First-principles data

Sr<sub>2</sub>Sn (Pnma, orthorhombic), temperature: 300 by r2SCAN meta-GGA -> lattice thermal conductivity in its best direction at 300 K by the Boltzmann equation in r2SCAN 1.08 W/(m K), mean lattice thermal conductivity with one isotope of each element at 300 K by the Boltzmann equation in r2SCAN 1.06 W/(m K), share of the heat-carrying phonons' scattering that is by four-phonon collisions at 300 K by the Boltzmann equation in r2SCAN 9.0 %, free path beyond which half of the heat is carried at 300 K by the Boltzmann equation in r2SCAN 11.5 nm, lattice thermal conductivity along a at 300 K by the Boltzmann equation in r2SCAN 1.02 W/(m K), lattice thermal conductivity along b at 300 K by the Boltzmann equation in r2SCAN 1.08 W/(m K)
Ir2Si (Pnma) by DFT (PBEsol) -> energy of formation -0.5 eV per atom
LiNbO3-type ZnSnO3 (R3c), interstitial F by r2SCAN, against HSE06's band edges -> defect's donor level, below the conduction-band bottom 1.33 eV, defect's deepest level, from the nearer band edge 1.33 eV, defect's acceptor level, above the valence-band top 1.82 eV
BaSrI<sub>4</sub> (Imma, orthorhombic) by r2SCAN+rVV10 -> net moment 0.0 μB per atom
Ag<sub>2</sub>CdSiTeSe<sub>3</sub> (Cm, monoclinic), interstitial Ni atom by the study of a defect (r2SCAN+rVV10, against HSE06's band edges) -> defect's formation energy in mid-gap, under the growth that favours it 1.44 eV, interstitial's formation energy in mid-gap, from its element 0.99 eV
Sr<sub>3</sub>Co<sub>2</sub>O<sub>6</sub> (R-3c, rhombohedral), (01-12) facet by r2SCAN meta-GGA (remark: may be polar) -> surface energy 1.0 J/m²
Cu4Al4(TeO4)(SO4)7 (Cm) by r2SCANh -> calculated band gap with spin-orbit coupling 2.03 eV, density 3.32 g/cm³, energy above competing phases 91 meV/atom
Zr4CoCu (I422), (110) surface by r2SCAN meta-GGA -> surface energy 1.9 J/m²
Au<sub>8</sub>Sc<sub>7</sub>CrS<sub>16</sub> (R-3m, rhombohedral) by r2SCANh -> net moment 0.0 μB per atom
zincblende aluminium phosphide (F-43m, cubic), (110) facet by r2SCAN meta-GGA -> ionization potential 6.0 eV
skutterudite LaOs<sub>4</sub>Sb<sub>12</sub> by r2SCAN+rVV10 -> net moment 0.0 μB per atom
Pr<sub>3</sub>Si<sub>6</sub>N<sub>11</sub> (P4bm, tetragonal), (110) facet by DD-RSH-CAM, as a correction to r2SCAN+rVV10 (remark: 4f levels left out) -> ionisation energy by DD-RSH-CAM 4.24 eV, electron affinity by DD-RSH-CAM -0.41 eV
BaLa3Te4 (R-3m) by r2SCAN+rVV10 -> net moment 0.0 μB per atom
Pt<sub>4</sub>AlGe<sub>3</sub> (Pm, monoclinic) by r2SCAN meta-GGA -> mean energy of a set of vacancies 1.06 eV
CaB2C2 (I4/mcm) by HSE06 hybrid DFT -> net moment 0.0 μB per atom
ZnSnF<sub>4</sub> (C2, monoclinic) by G0W0 from r2SCAN (with r2SCAN's spin-orbit coupling added) -> calculated least direct gap by G0W0 with spin-orbit coupling 6.04 eV, calculated excess of the least direct gap over the band gap by G0W0 with spin-orbit coupling 0.00 eV